Simulation summary

Q: What does LAK give for CuBiO₂ [Immm] (-2.25% biaxial strain in the (010) plane)?
A: The reciprocal of the direction-averaged inverse hole effective mass is 1.496 m_0, the strain energy is 11.25 meV per atom and the avg. in-plane stress (+ = tension) is -4.380 GPa.

Task: estimate the PBE+D3(BJ) result for In₅AlP₄As₂ [Cm] (+1% biaxial strain in the (001) plane).
Answer: reciprocal of the direction-averaged inverse hole effective mass 0.108 m_0

Task: estimate the GLLB-SC result for a nanosheet of ordered W₀.₅Mo₀.₅S₁.₅Se₀.₅ (+1.6% uniaxial strain in its plane, at right angles to a shortest lattice vector) (remark: doubtful).
Answer: reciprocal of the direction-averaged inverse hole effective mass 2.181 m_0

Q: What does DFT-LDA give for Si₂GeO₆ [C222] (remark: doubtful)?
A: The reciprocal of the direction-averaged inverse hole effective mass is 2.857 m_0.